{"compound": "orthorhombic Ti₂Sn", "space_group": "Cmcm", "system": "substitutional Sb impurity at the Sn site, 1-in-12 replacement", "method": "r2SCAN meta-GGA", "substitution energy [eV]": -0.39}
{"compound": "A15 Nb₃Rh", "system": "substitutional Cu impurity at the Rh site, 1-in-8 replacement", "method": "r2SCAN meta-GGA", "substitution energy [eV]": 1.54}
{"compound": "monoclinic Ag₂SnBiTe₄", "space_group": "P2/m", "system": "substitutional Sb impurity at the Bi site, 1-in-4 replacement", "method": "HSE06 hybrid DFT", "substitution energy [eV]": 0.28}
{"compound": "triclinic GaPSe₃Te", "space_group": "P1", "system": "substitutional Al impurity at the Ga site, 1-in-6 replacement", "method": "r2SCAN meta-GGA", "substitution energy [eV]": -0.60}
{"compound": "monoclinic CdI₃", "space_group": "C2", "system": "substitutional Br impurity at the I site (site 2 of 4), 1-in-36 replacement", "method": "r²SCAN+D3(BJ)", "remark": "doubtful: it includes the strain energy of another functional's geometry", "substitution energy [eV]": 0.09}
{"compound": "monoclinic Cu₂B₂S₃Se", "space_group": "C2", "system": "substitutional As impurity at the S site (site 2 of 2), 1-in-12 replacement", "method": "r²SCAN+rVV10", "substitution energy [eV]": 1.74}
{"compound": "trigonal Sr₃ScTa₂O₉", "space_group": "P-3m1", "system": "substitutional K impurity at the Sr site (site 2 of 2), 1-in-6 replacement", "method": "rev-vdW-DF2", "remark": "doubtful: it includes the strain energy of another functional's geometry", "substitution energy [eV]": 0.74}
{"compound": "In6Al2N5P3", "space_group": "P1", "system": "Ge substituting for Al (next to 1 N), 1 in 4", "method": "r2SCAN meta-GGA", "substitution energy [eV]": 2.14}
{"compound": "orthorhombic Sc₃InN₄", "space_group": "Pmmn", "system": "substitutional Ti impurity at the Sc site (site 2 of 3), 1-in-12 replacement", "method": "DFT-LDA", "remark": "doubtful: it includes the strain energy of another functional's geometry", "substitution energy [eV]": 0.66}
{"compound": "Y2PdIn8", "space_group": "P4/mmm", "system": "Sn substituting for In (site 1 of 3), 1 in 24", "method": "r2SCAN meta-GGA", "substitution energy [eV]": 0.09}
{"compound": "trigonal Ni₂AuSe₃", "space_group": "P-3m1", "system": "substitutional Pt impurity at the Ni site (6-fold site), 1-in-12 replacement", "method": "r2SCAN meta-GGA", "substitution energy [eV]": -0.13}
{"compound": "ScNi2Al", "space_group": "Fm-3m", "system": "Zn substituting for Ni, 1 in 16", "method": "r2SCAN meta-GGA", "substitution energy [eV]": 0.53}
{"compound": "triclinic NbSeO₅", "space_group": "P1", "system": "substitutional Sc impurity at the Nb site (6-fold site), 1-in-4 replacement", "method": "rev-vdW-DF2", "remark": "doubtful: it includes the strain energy of another functional's geometry", "substitution energy [eV]": -0.15}
{"compound": "orthorhombic SrHgPb", "space_group": "Cmc2₁", "system": "substitutional Ta impurity at the Sr site, 1-in-8 replacement", "method": "SevenNet-l3i5 (machine-learned potential)", "substitution energy [eV]": 4.10}
{"compound": "PbO2", "space_group": "Pnma", "system": "Mn substituting for Pb, 1 in 8", "method": "DFT-LDA", "remark": "doubtful: it includes the strain energy of another functional's geometry", "substitution energy [eV]": -0.79}
{"compound": "tetragonal ScRh₂NiB", "space_group": "P4/mmm", "system": "substitutional Ru impurity at the Rh site, 1-in-12 replacement", "method": "r2SCAN meta-GGA", "substitution energy [eV]": 0.81}